DFT results

crystal	symmetry	case	functional	result
Be2Si2Sb3P	C2	temperature: 300, mass of: P, mass: 121.8	Boltzmann equation in r²SCAN, with P's mass set to 121.8	orientation-averaged phonon thermal conductivity at room temperature from the Boltzmann transport equation using r²SCAN and a modified mass for one element 71.83 W/(m K); lattice thermal conductivity along the most conductive direction at room temperature (BTE, r2SCAN, atomic mass of one element changed) 74.44 W/(m K); smallest principal component of the lattice thermal conductivity tensor at room temperature from the Boltzmann transport equation with r²SCAN and a modified mass for one element 70.37 W/(m K); r2SCAN-BTE phonon thermal conductivity anisotropy factor (highest/lowest direction) at room temperature after changing the atomic mass of one element 1.06; κ_lat (avg., isotopically pure, 300 K, r2SCAN-BTE, mass of one element modified) 79.10 W/(m K); mean relative phonon linewidth at room temperature (BTE, r2SCAN, one element's mass changed) 0.18 %
Na₂GeSe₃	P2₁/c	-	HSE	ΔEf -0.9 eV/atom
Hf₅ZrN₅	C2/m	-	r²SCAN	ΔEf -1.7 eV/atom
MgHg₂Te₃	Imm2	-	r²SCAN	λ (r2SCAN, 0.1 holes/atom) 0.31; r2SCAN ωln for hole doping of 0.1 per atom 5.1 meV; Tc (anisotropic, r2SCAN, 0.1 holes/atom) 0.0 K; r2SCAN superconducting transition temperature at a doping of 0.1 holes per atom 0.0 K